Compound	Symmetry	Case	Theory	Remark	Result
tetragonal HgAg₂GeTe₄	I4̄, tetragonal	-	HSE06+SOC	-	undoped electrical conductivity over relaxation time at 300 K 0.0016 ×10¹⁸ per Ω m s; undoped electrical conductivity over relaxation time at 600 K 0.10 ×10¹⁸ per Ω m s; undoped electrical conductivity over relaxation time at 900 K 0.46 ×10¹⁸ per Ω m s
TlSn2Br5	I4/mcm	holes	HSE06+SOC	-	maximum PF/τ at 300 K 17 ×10¹⁰ W/(m K² s); maximum PF/τ at 600 K 26 ×10¹⁰ W/(m K² s); maximum PF/τ at 900 K 31 ×10¹⁰ W/(m K² s)
rhombohedral TaSr₃NaO₆	R3̄c, rhombohedral	electron transport	HSE06+SOC	-	absolute Seebeck coefficient S(T = 900 K) at doping level N = 1e+18 cm⁻³ -747 μV/K; absolute Seebeck coefficient S(T = 900 K) at doping level N = 1e+19 cm⁻³ -549 μV/K; absolute Seebeck coefficient S(T = 900 K) at doping level N = 1e+20 cm⁻³ -350 μV/K; absolute Seebeck coefficient S(T = 900 K) at doping level N = 1e+21 cm⁻³ -154 μV/K
tetragonal Pt₂SeS	P4̄m2, tetragonal	-	r2SCAN+SOC	The undoped crystal's own electrons and holes change the coefficient by 10 μV/K or more up to 10¹⁹ per cm³ at 600 K and up to 10²⁰ at 900 K, and the second set's often at heavier doping and lower temperature too. Those values hang on the gap, and on giving electrons and holes the same relaxation time. r2SCAN usually makes a gap too narrow. HSE06 gives these bands a gap of 1.38 eV	undoped electrical conductivity over relaxation time at 300 K 0.00029 ×10¹⁸ per Ω m s; undoped electrical conductivity over relaxation time at 600 K 0.077 ×10¹⁸ per Ω m s; undoped electrical conductivity over relaxation time at 900 K 0.72 ×10¹⁸ per Ω m s
monoclinic Mo₂DyCsO₈	P2/c, monoclinic	temperature: 300 K	r2SCAN	-	100 × F_cubic/F_harmonic at classical thermal displacements 14; percent of heat-carrying phonon scattering due to four-phonon processes 13; coherence contribution to lattice thermal conductivity in percent 26
rhombohedral AlSiP	R3m, rhombohedral	-	r2SCAN	-	average vibrational frequency of the aluminum atoms 308 cm-1; average vibrational frequency of the silicon atoms 331 cm-1; average vibrational frequency of the phosphorus atoms 307 cm-1
vacancy-ordered double perovskite PtCs₂Cl₆	-	-	r2SCAN and r2SCAN+rVV10	-	static k value 5
orthorhombic Cu₂SrGeSe₄	Ama2, orthorhombic	temperature: 300 K	r2SCAN	-	lattice contribution to the thermal conductivity parallel to a 1.4 W/(m·K); lattice thermal conductivity along [010] 1.0 W/(m·K); c-axis phonon thermal conductivity k_ph 1.5 W/(m·K)